r2SCAN run on cubic Au (Fm-3m), H trapped at a vacancy, H coordinated by 3 Au (remark: rough, from a coarse k-mesh) finished: relaxation volume = -3.8 Å3
optB86b-vdW on r2SCAN geometries run on cubic TiN (Fm-3m), vacancy-assisted Ag migration, substitutional on the Ti site, paired with V_Ti (remark: not checked against measurements) finished: vacancy–solute binding energy, positive for attraction = 0.01 eV
transition-state theory on HSE06-D3(BJ)//r2SCAN+rVV10 run on (2×1) Si(100) with one hydrogen atom chemisorbed on each atom of the surface dimers, etch step (*Si)2(*SiH)SiH + NF2(g) → (*Si)2(*SiH)Si• + NHF2(g) (NF2• taking H), in-plane cell area of 1.18 nm² (remark: this method missed its lab check on barriers; semilocal DFT tends to lower or remove radicals' barriers) finished: log base 10 of the number of barrier crossings per second per open site from the gas at 25 °C and 1 Torr = -4.4, log base 10 of the number of barrier crossings per second per open site from the gas at 250 °C and 1 Torr = -1.4, log base 10 of the number of barrier crossings per second per open site from the gas at 600 °C and 1 Torr = 0.4, log10(k/s⁻¹) for barrier crossing from the adsorbed state at 25 °C = 4.3
r2SCAN+rVV10 run on amorphous SiO2 with 4.1 OH/nm², reaction C11H19O2* + H2 → Hthd + H* at a full inhibitor layer of 2,2,6,6-tetramethyl-3,5-heptanedione (enol) (bound by Hthd + OH* → C11H19O2* + H2O; 1.4 per nm²), supercell area of 1.45 nm² (remark: one patch of a glass that a learned potential made; the reference surface relaxed to a lower form; the slab has a lower form) finished: d(H–Si) of the new bond in the product = 1.46 Å